Computed values

rutile germanium dioxide
functional: r2SCAN
effective longitudinal optical phonon frequency: 87 meV

half-Heusler lithium zinc arsenide (F-43m)
functional: r2SCAN
effective longitudinal optical phonon frequency: 33 meV

Ca3Bi2 (P-3m1)
functional: r²SCAN+rVV10 and r²SCAN
effective longitudinal optical phonon frequency: 21 meV

trigonal InSiTe3 (P-31m)
functional: r²SCAN+rVV10 and r²SCAN
effective longitudinal optical phonon frequency: 17 meV

monoclinic ordered Sc0.25Ga0.75N (Cm)
functional: r2SCAN
effective longitudinal optical phonon frequency: 89 meV

Cu4ZrSe4 (I-42m)
functional: r2SCAN
effective longitudinal optical phonon frequency: 25 meV

Ca2BiAlO6 (P21/c)
functional: r2SCAN
effective longitudinal optical phonon frequency: 68 meV

orthorhombic thallium thiocyanate (TlSCN) (Pbcm)
functional: r2SCAN
effective longitudinal optical phonon frequency: 18 meV

orthorhombic K2SnCl4·H2O (Pnma)
functional: r2SCAN
effective longitudinal optical phonon frequency: 24 meV

Pm2O3 (P-3m1)
functional: r2SCAN
effective longitudinal optical phonon frequency: 63 meV

monoclinic Ag2In2SiS6 (Cc)
functional: r2SCAN
effective longitudinal optical phonon frequency: 25 meV

orthorhombic ZnAl4S7 (Pmn21)
functional: r²SCAN+rVV10 and r²SCAN
effective longitudinal optical phonon frequency: 48 meV

Sm3Sb5O12 (I-43m)
functional: r2SCAN
effective longitudinal optical phonon frequency: 50 meV

rhombohedral PtSn3S8 (R-3m)
functional: r²SCAN+rVV10 and r²SCAN
effective longitudinal optical phonon frequency: 31 meV

orthorhombic terbium(III) selenide (Tb2Se3) (Pnma)
functional: r2SCAN
effective longitudinal optical phonon frequency: 25 meV

tetragonal CaAg2TiS4 (I-42m)
functional: r2SCAN
effective longitudinal optical phonon frequency: 35 meV